Y3AuCu2 (P4/mmm); PBEsol; formation energy per atom -0.44 eV per atom
Co3V2O8 (P-1); r2SCAN; formation energy per atom -1.91 eV per atom
MgYInCu (F-43m); PBEsol; formation energy per atom -0.29 eV per atom
Br6Na2Th (P-31m, no. 162); r2SCAN+D3(BJ)-ATM; formation energy per atom -2.09 eV per atom
InPS (P21/m); AM05; formation energy per atom -0.29 eV per atom
AsLaTi (P4/nmm, no. 129); r2SCAN; formation energy per atom -1.07 eV per atom
O3SrZn2 (Immm, no. 71); PBEsol+D3; formation energy per atom -2.08 eV per atom
FO3TeTl (P21/m, no. 11); LDA (remark: doubtful: it includes the strain energy of another functional's geometry); formation energy per atom -1.25 eV per atom
LaGa6 (P4/mmm); r2SCAN+SOC; formation energy per atom -0.41 eV per atom
AlBP2 (P3m1, no. 156); optB88-vdW; formation energy per atom -0.32 eV per atom
SeSn2Te (Pmmn, no. 59); HSE06 (remark: doubtful: it includes the strain energy of another functional's geometry); formation energy per atom -0.31 eV per atom
Al2Ga2InN5 (Cm, no. 8); PET-OMat-S (machine-learned potential); formation energy per atom -0.75 eV per atom
Cd2O5Zn3 (Cm, no. 8); BEEF-vdW; formation energy per atom -1.30 eV per atom
C2CuGaHf4 (P-6m2, no. 187); SevenNet-0 (machine-learned potential); formation energy per atom -0.68 eV per atom
LuO4Y (Cm, no. 8); PBEsol; formation energy per atom -3.03 eV per atom
Ag3Cu (P4/mmm, no. 123); rev-vdW-DF2; formation energy per atom 0.05 eV per atom
Co2GeRuSi2 (P4mm, no. 99); PBEsol; formation energy per atom -0.42 eV per atom
Ba2Sn (I4/mmm, no. 139); PBEsol; formation energy per atom -0.48 eV per atom
LiSi2Sb3 (Imm2); PBEsol; formation energy per atom 0.07 eV per atom
CaLaPt2Zn2 (P-3m1, no. 164); MACE-MPA-0 (machine-learned potential); formation energy per atom -0.84 eV per atom
Ag4BaSb2 (R-3m, no. 166); MACE-MPA-0 (machine-learned potential); formation energy per atom -0.32 eV per atom
As2C2Nb3Ta (P3m1, no. 156); r2SCAN; formation energy per atom -0.77 eV per atom
Al2Ru3TaTi4 (P4mm, no. 99); PBEsol; formation energy per atom -0.48 eV per atom
strontium iodide (SrI2) (P-62m, no. 189); r2SCAN+D3(BJ)-ATM; formation energy per atom -2.17 eV per atom [measured: SrI2 (Pbca): formation enthalpy -567 kJ/mol (298 K)]
GeHf4Ni (I422, no. 97); MS-PBEl (remark: doubtful: it includes the strain energy of another functional's geometry); formation energy per atom -0.48 eV per atom
SiTaTi (Cmcm, no. 63); BLYP (remark: doubtful: it includes the strain energy of another functional's geometry); formation energy per atom -0.33 eV per atom
CGaHfTa (P-3m1, no. 164); HSE06 (remark: doubtful: it includes the strain energy of another functional's geometry); formation energy per atom -0.75 eV per atom
RbNa2TeF (P4/mmm); SevenNet-0 (machine-learned potential); formation energy per atom -1.57 eV per atom
AsBa3Na3Sb2 (P-62m, no. 189); r2SCAN+D4+SOC; formation energy per atom -1.05 eV per atom
Ga3InN4 (P3m1, no. 156); r2SCAN; formation energy per atom -0.45 eV per atom
HgPbS2 (P3m1, no. 156); rev-vdW-DF2; formation energy per atom -0.32 eV per atom
CaH6LaNa (P3, no. 143); WC; formation energy per atom -0.52 eV per atom